Simulation summary

At the r2SCAN level, tetragonal Sc2MgRh5B2 (space group P4/mbm) shows a shear modulus of 88.4 GPa, a Young's modulus of 228 GPa, a Poisson ratio of 0.29, a density of 8.06 g/cm³, a hydrostatic bulk modulus of 181 GPa and a universal anisotropy index of 0.04.
At the r2SCAN level, Cr4Al11 (space group P-1) shows a shear modulus of 74.9 GPa, a Young's modulus of 180 GPa, a Poisson ratio of 0.20, a density of 3.77 g/cm³, a hydrostatic bulk modulus of 98.0 GPa and a universal anisotropy index of 0.47.